B3LYP-D4/C-PCM gives the first intermediate in the aqueous cleavage of the Si-N bond of SiF3-NHSi(NH2)3 (a cluster model of silicon nitride) by H3PO4 (3 further explicit waters, etchant at 1 mol/L, associative path; at this point: adduct) a r(Si–N_leaving) of 1.737 Å, a new-bond length d(Si–O) of 1.750 Å and an angle θ between the newly formed bond and the bond to the leaving group (LG) of 87 deg. B3LYP-D4/C-PCM predicts that the second transition state in the aqueous cleavage of the Si-N bond of Si(NH2)(OH)2-NH2 (a cluster model of silicon nitride) by H2PO4⁻ (3 further explicit waters, etchant at 1 mol/L, associative path; at this point: H transfer) has a r(Si–N_leaving) of 1.979 Å and a magnitude of the imaginary frequency ν‡ of 704 cm⁻¹. B3LYP-D4/C-PCM predicts that TS2 for Si–N bond cleavage in Si(NH$_2$)$_3$–NH$_2$ (silicon nitride cluster model) by OH⁻ in water (no further explicit waters, etchant at 1 mol/L, associative path; at this point: Si-N breaks and H transfer) has a r(Si–N_leaving) of 2.488 Å and a magnitude of the imaginary frequency ν‡ of 239 cm⁻¹. B3LYP-D4/C-PCM predicts that aqueous H$_2$PO$_4$⁻ + Si(NH$_2$)F$_2$-NHSiH$_3$ (nitride cluster model), fourth transition state of Si-N bond cleavage (3 further explicit waters, etchant at 1 mol/L, associative path; at this point: 2 H transfers) has a r(Si–N_leaving) of 1.937 Å and a magnitude of the imaginary frequency ν‡ of 681 cm⁻¹. B3LYP-D4/C-PCM gives the third transition state in the aqueous cleavage of the Si-N bond of Si(SiH3)2(NH2)-NHSiH3 (a cluster model of silicon-rich nitride) by water (3 further explicit waters, in pure water, associative path; at this point: Si-N breaks and H transfer) a r(Si–N_leaving) of 2.417 Å and a magnitude of the imaginary frequency ν‡ of 87 cm⁻¹. ωB97X-D3(BJ) predicts that the transition state of the gas-phase ligand exchange SiH(N(CH3)2)3 + GeH4 → SiH2(N(CH3)2)2 + GeH3N(CH3)2 (on the S = 0 spin surface) has a Si-N distance (breaking bond) of 1.86 Å, an order of the breaking silicon-nitrogen bond from Mayer analysis of 0.76, a Ge-H distance (breaking bond) of 1.72 Å, an order of the breaking germanium-hydrogen bond from Mayer analysis of 0.50, a r_Si–H (forming bond) of 1.76 Å and a forming-bond Si-H Mayer BO of 0.36. B3LYP-D4/C-PCM predicts that the second intermediate in the aqueous cleavage of the Si-N bond of Si(NH2)2(OH)-NH2 (a cluster model of silicon nitride) by HF with H3PO4 (3 further explicit waters, etchant at 1 mol/L, its parts already together, associative path; at this point: adduct) has a r(Si–N_leaving) of 1.985 Å, a new-bond length d(Si–F) of 1.708 Å and an angle θ between the newly formed bond and the bond to the leaving group (LG) of 178 deg. B3LYP-D4/C-PCM predicts that the Si(NHSiH$_3$)(NH$_2$)$_2$-NH$_2$ cluster (model of silicon nitride) at the second transition state of aqueous Si-N cleavage by H$_3$PO$_4$ with H$_3$O⁺ (3 further explicit waters, etchant at 1 mol/L, its parts already together, associative path; at this point: Si-N breaks) has a r(Si–N_leaving) of 2.930 Å and a magnitude of the imaginary frequency ν‡ of 96 cm⁻¹.